NbWMo2C2 (space group P21) by DFT-PBEsol => theoretical band gap Eg 0.00 eV
Al4 Co2 Pt1 Ru1, slab cut parallel to the (11-20) plane, roughly 8 Å in thickness, a {110} face of the cubic parent, outermost aluminum substituted with gallium by DFT-HSE06 => theoretical band gap Eg 0.00 eV